Computed values

trigonal Ag2Mg2P4Sr3 (P-3m1, no. 164), ε_biax = -2% in the (10-10) plane
functional: HSE06 hybrid DFT
volume: 22.7 Å³/atom

orthorhombic CLa4S2 (Cmmm, no. 65)
functional: HSE06 hybrid DFT
formation energy: -1.43 eV/atom

ScYIr4 (F-43m)
functional: mBEEF
volume: 16.8 Å³/atom

tetragonal AuGa6La (P4/mmm, no. 123), under an applied pressure of 20 GPa
functional: r2SCAN meta-GGA
remark: without LO-TO splitting
highest zone-center phonon frequency: 321 cm-1

NbHf2SiC4 (P3m1)
functional: MACE-MPA-0 (machine-learned potential)
formation energy: -0.09 eV/atom

tetragonal AgAlAuGaSe4 (I-4, no. 82)
functional: r2SCAN meta-GGA
formation energy: -0.56 eV/atom

cubic AsNbOs (F-43m, no. 216)
functional: MS2
theoretical smallest direct gap: 1.546 eV

cubic CuGaLaSr (F-43m, no. 216), in the unit cell of CaLaCuGa
functional: HSE06 hybrid DFT
density of states within about 0.2 eV of the Fermi level: 0.599 states/eV per atom
mean Fermi velocity: 4.866 10⁵ m/s

MgZr3Pt2CuAl2 (Amm2)
functional: HSEsol
volume: 17.4 Å³/atom

orthorhombic Br2OOs (Immm, no. 71), in the unit cell of OsOCl2
functional: vdW-DF-cx
remark: without LO-TO splitting
highest zone-center phonon frequency: 892 cm-1

tetragonal CaCu2GeTe4 (I-42m, no. 121)
functional: DFT (PBEsol)
mean electron effective mass: 0.46 m_e

hexagonal Ta4Ti3 (P6/mmm, no. 191), in the unit cell of Ta4V3
functional: HSE06 hybrid DFT
theoretical band gap: 0.00 eV

monoclinic HgK2S2Se2Si (C2, no. 5)
functional: DFT-LDA
mean electron effective mass: 0.21 m_e

hexagonal CaOTeZn (P6_3mc, no. 186)
functional: r2SCAN meta-GGA
volume: 21.5 Å³/atom

monoclinic KLaO6Ti2 (C2/m, no. 12)
functional: DFT-LDA
remark: doubtful
hole mass (harmonic mean over directions): 2.653 m_e

tetragonal Hf2RhZr (P4/mmm, no. 123)
functional: HSE06 hybrid DFT
density of states within about 0.2 eV of the Fermi level: 0.692 states/eV per atom
mean Fermi velocity: 4.231 10⁵ m/s